First-principles data

Task: estimate the DFT-r2SCAN result for Ti substituting for Al at the metastable form of the coincidence interface of RuAl(110) with O-terminated α-quartz SiO2(0001) (substituting for Al 0.2 Å from the interface plane, one solute atom per 1.26 nm², matched at 10:6 surface cells, rotated by 0°, SiO2 strained by 1.1% and -1%) (remark: not checked against measurements; an idealized interface, with no sites tried inside the SiO2; the partner has distorted; the clean interface may be only metastable; may not be fully relaxed; the host has moments that may be an artifact; the interface was relaxed in a higher electronic state).
Answer: solute binding energy relative to a substitutional site in bulk RuAl, negative if bound 0.16 eV

Q: What does DFT-r2SCAN give for substitutional Mg on the Al site at the Σ3 (112)[1-10] symmetric tilt grain boundary of CsCl-type RuAl (one solute atom per 0.87 nm²) (remark: not checked against measurements; the host has moments that may be an artifact)?
A: The solute binding energy at the most stable site relative to a substitutional site in bulk RuAl, negative if bound is -0.34 eV.

Task: estimate the DFT-r2SCAN result for Ru substituting for Al at the coincidence interface of RuAl(110) with N-terminated TiN(111) (substituting on the most compressed Al site, one antisite atom per 1.64 nm², matched at 13:21 surface cells, rotated by 11.3°, TiN strained by 1.7% and -1.2%) (remark: not checked against measurements; an idealized interface, with no sites tried inside the TiN).
Answer: solute binding energy relative to a substitutional site in bulk RuAl, negative if bound 0.33 eV

Q: What does DFT-PBEsol give for substitutional S on Ru sites at the RuAl(110)/TaN(0001) interface (WC-type TaN, Ta-terminated) (one solute atom per 1.51 nm², matched at 6:10 surface cells, rotated by 24.7°, TaN strained by 1.6% and -0.5%) (remark: not checked against measurements; an idealized interface, with no sites tried inside the TaN; the solute relaxes over 1 Å off that site)?
A: The solute binding energy at the most stable site relative to a substitutional site in bulk RuAl, negative if bound is -1.46 eV.

Q: What does DFT-PBEsol give for the S_Al substitutional defect at the RuAl(110)/Ti(0001) coincidence-lattice interface (one solute atom per 1.26 nm², matched at 10:18 surface cells, rotated by 5.3°, Ti strained by -2.2% and -4.2%) (remark: not checked against measurements; an idealized interface, with no sites tried inside the Ti)?
A: The solute binding energy at the most stable site relative to a substitutional site in bulk RuAl, negative if bound is -0.42 eV.